Computed values

1. La2Pt6CuB [R-3m]: DFT (r2SCAN) bare Drude plasma energy 3.28 eV, smallest eigenvalue of the unscreened plasma frequency tensor 2.50 eV, lowest plasmon excitation energy 12.05 eV, solar-weighted absorptance of an optically thick sample 45 %, visible light transmittance of a 10 nm film 22 %, width of the hyperbolic frequency range 0.00 eV
2. hexagonal Ag2Pd3Y3 [#193]: DFT (r2SCAN) CIE L* 79, CIELAB a* (+ red, − green) 2, CIELAB b* (+ yellow, − blue) 24, C*_ab 25
3. sillimanite-type FLiO4SZn: DFT (r2SCAN) electric field gradient V_zz at F 6.62 ×10²¹ V/m², η_Q(F) 0.26
4. CuZn2F8 [P-1]: r2SCAN+rVV10 Cu 3d orbital occupancy per atom 8.6, band center ε_3d − E_VBM of occupied Cu states -4.39 eV, Zn 3d orbital occupancy per atom 9.9, band center ε_3d − E_VBM of occupied Zn states -2.95 eV, F 2p orbital occupancy per atom 5.6, band center ε_2p − E_VBM of occupied F states -2.49 eV
5. monoclinic BiO6PdSr2 [#14]: DFT (r2SCAN) plasma energy 2.49 eV, RMS Fermi velocity 4.28 ×10⁵ m/s, λ × ρ_0 34.6 ×10⁻¹⁶ Ω m², lowest plasma frequency ω_p 2.44 eV, largest principal value of ω_p 2.57 eV, ρλ along the most favorable axis 33.4 ×10⁻¹⁶ Ω m²
6. orthorhombic HfSiZr [#46]: DFT (r2SCAN) E_f -0.80 eV per atom
7. trigonal AlHgITe [#156]: hybrid DFT (HSE06) calculated minimum vertical gap between the valence and conduction bands 2.72 eV, bandgap calculated with spin–orbit coupling (SOC) 2.23 eV, calculated SOC-corrected minimum direct gap 2.54 eV
8. trigonal Ta4W5 [#164]: DFT (r2SCAN) E_f -0.11 eV per atom
9. BaAgF4 [C2/c]: DFT (r2SCAN) NN Ag–F separation 2.07 Å, NN Ba–F separation 2.67 Å
10. orthorhombic Ga13Ta5 [#65]: DFT (r2SCAN) mean atomic volume 15.7 Å³ per atom
11. BaBi2O4 [R-3m]: r2SCAN+rVV10 avg. Bader vol. (Ba) 23.9 Å3, avg. Bader vol. (Bi) 24.9 Å3, avg. Bader vol. (O) 17.0 Å3
12. triclinic C13H15NO5 [#2]: r2SCAN+rVV10 electron effective mass for density of states calculations 6.9 mₑ, electron effective density of states (Nc) at 300 K 4.5e+20 cm^-3, E_CB2 − E_CB1 0.15 eV, effective hole mass 11 mₑ, density of states effective mass of holes 8.5 mₑ, effective density of states at the valence band edge at 300 K 6.2e+20 cm^-3